First-principles data

At the r²SCAN level, Sn3Pt2RhY3 (P-62m) shows an average interband contribution to Im(ε) in the 800–2500 nm range of 13.